{"formula": "NbCoRhZn", "sg": "F-43m", "xc": "DFT-r2SCAN", "ε2^inter(0.5 eV)": 49, "ε2^inter(0.75 eV)": 36, "ε2^inter(1 eV)": 21, "ε2^inter(1.25 eV)": 25, "ε2^inter(1.5 eV)": 24, "ε2^inter(2 eV)": 25}
{"formula": "WCrNiIr", "sg": "Pmmm", "case": "193Ir Mössbauer spectrum", "xc": "DFT-r2SCAN", "chemical isomer shift of Ir relative to iridium metal [mm/s]": 1.47}
{"formula": "ZrTiSe₄", "sg": "P2/m", "xc": "r²SCAN+rVV10", "solar absorptivity of the opaque material [%]": 59, "daylight transmittance of a 10 nm film [%]": 44, "spectral width of the indefinite-permittivity range [eV]": 0.00, "interband ε2 averaged over 800–2500 nm": 8.9}
{"formula": "CaNiAs", "sg": "P-6m2", "xc": "DFT-r2SCAN", "volume per atom [Å3/atom]": 19.3}